Computed values

- diplatinum silicide (I4/mmm), Pt vacancy: r²SCAN + defect scattering theory (remark: not checked against measurements; spin-orbit coupling would change it) isotropic average of the dilute-limit defect resistivity per at.% 6.77 μΩ cm per at.%, specific residual resistivity along the a axis (dilute limit) 8.16 μΩ cm per at.%, c-axis residual resistivity per atomic percent in the dilute limit 3.98 μΩ cm per at.%
- amorphous In-Zn oxide (In:Zn = 1:5), Zn atom (bonded to 4 O; 2.60 Å from the defect) at an O vacancy (charge +2; the missing O was bonded to 4 Zn; nearest metals Zn at 1.9 Å, Zn at 2.3 Å, Zn at 2.3 Å, Zn at 2.6 Å and Zn at 3.1 Å): LAK on r²SCAN geometries (remark: such values missed their lab check; a learned potential made the glass) nuclear quadrupole coupling constant C_Q of ⁶⁷Zn -19.5 MHz
- the gas-phase reaction CH3CH(CH3)NCHCHO → CH3CHNCHCHO + CH3: a collision-limit estimate on ωB97M-V//PBE0-D3(BJ) with Lindemann falloff (remark: not checked against measurements) log₁₀ kub (s⁻¹), upper bound at T = 300 °C and p(N2) = 100 Pa -7.4
- hydroxylated α-Al2O3(0001) (15.3 bridging OH/nm²), C atom (bonded to 3 H and C; one of 2 alike) of intact adsorbed AlMe2(OiPr), θ = 0.73 nm⁻²: PBEsol ΔSCF on r²SCAN+rVV10 geometries (remark: its lab check passed, but had no case like this) C 1s XPS binding energy referred to the vacuum level of the surface before adsorption and calibrated to a single measured peak 288.95 eV
- amorphous SiO2 with 4.1 OH/nm², RuO4 adsorbed on a full inhibitor layer of CF3COOH (bound by CF3COOH + OH* → C2O2F3* + H2O; 3.4 per nm²), 1.45 nm² periodic slab model: transition-state theory on optB88-vdW//r²SCAN+rVV10 (remark: not checked against measurements; one patch of a glass that a learned potential made; the slab has a lower form; with estimated vibrations) Arrhenius activation energy of molecular desorption at 250 °C 0.38 eV, log10 k_des (k_des in s⁻¹) for desorption of the intact molecule at 150 °C 10.9, log10 k_des (k_des in s⁻¹) for desorption of the intact molecule at 250 °C 11.7, log10 k_des (k_des in s⁻¹) for desorption of the intact molecule at 350 °C 12.3
- fluorine–osmium neutral-atom pair in isolation, lowest electronic state obtained, classical binary collision, repulsive part of the potential only, energy in the centre-of-mass frame: scalar-relativistic PBE0 (remark: not checked against measurements) σMT(E = 100 eV) 2.94 Å², σMT(E = 300 eV) 1.84 Å², σMT(E = 1000 eV) 0.989 Å², σMT(E = 3000 eV) 0.490 Å²
- bare TiN(100), reaction CF3COOH → O2CCF3* + H* (with the H going to the surface's N), 1.16 nm² cell: RPBE//r²SCAN+rVV10 (remark: not checked against measurements) reaction energy with the products still adsorbed, referenced to the separated reactants -0.94 eV
- polar orthorhombic (Pca21) ZrO2 with Lu on 3.12% of the cation sites and Nb on 3.12% of the cation sites, stress-free, one quasi-random Zr30LuNbO64 cell, uniform polarization reversal with the polar and spacer layers swapping roles: DFT-PBEsol (remark: not checked against measurements; another path to the same state is lower) transition-state energy for polarization switching, relative to the initial polar state 102.5 meV per formula unit
- amorphous InGaZnO4 of low density (5.24 g/cm³), O atom (bonded to 1 Ga and 2 Zn; 3.31 Å from the defect) at an O vacancy (charge +2; the missing O was bonded to 1 In and 2 Zn; nearest metals Zn at 2.2 Å, In at 2.4 Å, Zn at 3.0 Å, Ga at 3.1 Å and Ga at 3.2 Å): DFT (r2SCAN) (remark: not checked against measurements; a learned potential made the glass; without the cell's charged background, about 0.2 eV higher per unit of positive charge; with the core hole its sign may differ) initial-state O 1s core-level binding energy shift relative to the O average in the defect-free film 0.80 eV, initial-state oxygen 1s core-electron binding energy minus that of the same atom without the defect 0.75 eV
- reaction Ru(C2H5)(Cp)* → Ru(Cp)* + C2H5* on Ru(0001): harmonic transition-state theory on rev-vdW-DF2 (remark: this method missed its lab check on barriers; no saddle, as the path falls straight to the products) log10 of the forward rate coefficient in s⁻¹ at 200 °C 10.6, log10 of the forward rate coefficient in s⁻¹ at 300 °C 11.0, log10 of the forward rate coefficient in s⁻¹ at 400 °C 11.2, 300 °C reverse rate constant per site at unit coverages, log10(k/s⁻¹) 5.6
- baddeleyite-type hafnia, Re substitutional on Hf, total magnetic moment 3 μB for q = 0 and 2 μB for q = -1: DFT (r2SCAN) (remark: this method missed its lab check) (0/-1) CTL above the VBM 3.93 eV, (0/-1) CTL below the CBM 0.66 eV
- C dangling bond back-bonded to three Si atoms near the SiO2/4H-SiC(1-100) interface, 0.4 Å deep in the 4H-SiC, measured from interface 1: HISS (remark: one site in one model; shallow levels aren't counted) stable charge state at the VBM of 4H-SiC 0.00 e, thermodynamically stable charge state with the Fermi level at the 4H-SiC CBM -1 e
- the gas-phase dissociative ionization e⁻ + Mo(NtBu)(OH) → Mo(NtBu)⁺ + OH + 2 e⁻: B2GP-PLYP-D3(BJ)//ωB97X-D3(BJ) (remark: not checked against measurements; spin-contaminated) thermochemical threshold at 0 K 11.12 eV
- Y-substituted ZnO (P63mc, Zn-site dopant fraction 2.78%, dopant concentration 1.2×10²¹ cm⁻³), regularly spaced neutral dopants, constrained to the pristine r2SCAN cell, no SO coupling: HSE06 on r²SCAN geometries (remark: not checked against measurements) Fermi level position above the CBM (pristine host, same electron density, compensating jellium) 1.214 eV
- an isolated pair of neutral Na and Tc atoms, lowest electronic state found, head-on collision, by centre-of-mass energy: scalar-relativistic r²SCAN (remark: not checked against measurements; r2SCAN's free Tc atom has a configuration that isn't the lowest in CCSD(T)) apsis of the collision at 1 eV 2.041 angstrom, apsis of the collision at 3 eV 1.831 angstrom, apsis of the collision at 10 eV 1.522 angstrom, apsis of the collision at 30 eV 1.251 angstrom, apsis of the collision at 100 eV 0.955 angstrom, apsis of the collision at 300 eV 0.703 angstrom
- ZrF4(CO) → ZrF4 + CO (gas phase): B2GP-PLYP-D3(BJ)//ωB97X-D3(BJ) (remark: not checked against measurements) bond dissociation energy at 0 K 0.32 eV
- Mo(PF)F(ads) → MoF(ads) + PF(ads) on Mo(110): RPBE//rev-vdW-DF2 (remark: this method puts whole depositions too far uphill) reaction energy for separately adsorbed reactants and products -0.05 eV
- CH2CHCCH(ads) → CHCHCCH(ads) + H(ads) on Si-terminated IrSi(011) (axes b < a < c): harmonic transition-state theory on rev-vdW-DF2 (remark: this method missed its lab check on barriers) log10 of the forward rate coefficient in s⁻¹ at 200 °C 6.6, log10 of the forward rate coefficient in s⁻¹ at 300 °C 7.8, log10 of the forward rate coefficient in s⁻¹ at 400 °C 8.6, 300 °C reverse rate constant per site at unit coverages, log10(k/s⁻¹) 7.8, log10 of the fraction of gas-phase collisions with the surface that lead to reaction at 300 °C 0.0
- Ti adatom on free-standing 1L 1H-MoS2 with one top-face S atom exchanged for O: HSE06+rVV10 on r²SCAN+rVV10 geometries (remark: the same calculation in r2SCAN+rVV10 missed its lab check) energy at the penetration transition state, referenced to the free atom -1.05 eV, energy difference between the penetration transition state and an adatom on the pristine sheet, positive if the transition state is higher 1.17 eV
- amorphous In-Zn oxide (In:Zn = 1:1), O atom (bonded to 2 In and 2 Zn at 1.87 to 2.40 Å), defect-free, quenched sample 1: DFT (r2SCAN) (remark: such values missed their lab check; a learned potential made the glass) ¹⁷O C_Q -1.87 MHz, ηQ 0.84
- amorphous In-Ga-Zn oxide (In:Ga:Zn = 4:2:3), Ga atom (bonded to 4 O; 3.52 Å from the defect) at an O vacancy holding one H (charge +1; as H on metal; the missing O was bonded to 3 In; nearest metals In at 2.0 Å, In at 2.5 Å, Zn at 2.8 Å, In at 2.9 Å and In at 3.3 Å): DFT (r2SCAN) (remark: such values missed their lab check; a learned potential made the glass; the sign means little, as η is near 1) nuclear quadrupole coupling constant C_Q of ⁷¹Ga 15.2 MHz, ηQ 0.90
- LuPt2Si (Pnma), r²SCAN geometry, cell setting with c < b < a: DFT-PBEsol ballistic conductance per unit area across the (001) plane 0.387 ×10¹⁵ S/m², ballistic conductance per unit area across the (100) plane 0.253 ×10¹⁵ S/m², ballistic conductance per unit area across the (010) plane 0.383 ×10¹⁵ S/m², ballistic conductance per unit area across the (110) plane 0.314 ×10¹⁵ S/m², ballistic conductance per unit area across the (101) plane 0.344 ×10¹⁵ S/m², ballistic conductance per unit area across the (011) plane 0.360 ×10¹⁵ S/m²
- titanium disilicide (Fddd), migration of the S interstitial, in its equilibrium configuration S kicks out a host Si and occupies its site, along the fastest diffusion direction [001], axes chosen with a shortest and c longest: PBEsol + harmonic transition-state theory on rescaled r²SCAN geometries and vibrations (remark: not checked against measurements; most of the impurity would be trapped at vacancies, so a measured diffusivity would be lower) log10 of the diffusion coefficient in m²/s at 100 °C -20.0, log10 of the diffusion coefficient in m²/s at 400 °C -13.9, log10 of the diffusion coefficient in m²/s at 800 °C -11.1, diffusion activation energy Q (from the slope of the Arrhenius plot at 400 °C) 1.02 eV, common logarithm of the diffusion frequency factor D₀ in m²/s at 400 °C -6.3
- nickel monoaluminide (Pm-3m), cleavage fracture on (100) planes, cleaved between atomic layers 1.43 Å apart, one surface Ni-terminated and the other Al-terminated: DFT (r2SCAN) (remark: r2SCAN probably overstates the clean faces' magnetism) tensile stress across the cleavage plane when rigidly opened by 0.15 Å 13.6 GPa, tensile stress across the cleavage plane when rigidly opened by 0.3 Å 21.9 GPa, tensile stress across the cleavage plane when rigidly opened by 0.45 Å 26.8 GPa, tensile stress across the cleavage plane when rigidly opened by 0.6 Å 29.1 GPa, tensile stress across the cleavage plane when rigidly opened by 0.75 Å 29.5 GPa, tensile stress across the cleavage plane when rigidly opened by 0.8 Å 29.8 GPa